DFT results

* (0 1 0)-oriented K<sub>2</sub>HgCl<sub>4</sub> surface (C2/m, #12), film 4.2 angstroms in thickness: TASK IP 7.42 eV
* (0001)-oriented holmium oxyfluoride surface (R-3m, #166), film 6.3 angstroms in thickness: HSE06 hybrid DFT IP 7.28 eV